Calculated properties

r2SCAN+rVV10 run on BaPt [Cmcm] finished: energy of formation = -0.81 eV/atom